Calculated properties

Fd-3m MgSc2S4(100) on P41212 TeO2(100) by r2SCAN+rVV10 with HSE06 band edges -> barrier height for holes going from MgSc2S4 to TeO2 0.485 eV, barrier height for electrons going from TeO2 to MgSc2S4 -1.03 eV
C2/c SrSiO3(11-1) on Fm-3m TbN(100) by r2SCAN+rVV10 with HSE06 band edges (remark: 4f levels left out) -> barrier height for holes going from SrSiO3 to TbN -4.11 eV, barrier height for electrons going from TbN to SrSiO3 1.62 eV